Ir(cyclo[C(CH2)CHCHCHCH])(cod) adsorbed on Ir(211), cod: 1,5-cyclooctadiene | rev-vdW-DF2 | d_min(Ir_ads-Ir_surf) 2.69 Å | smallest bond length between C of the adsorbate and Ir of the surface 2.09 Å | longest intra-adsorbate Ir-C bond length 2.24 Å | max. C-C bond length (adsorbate) 1.54 Å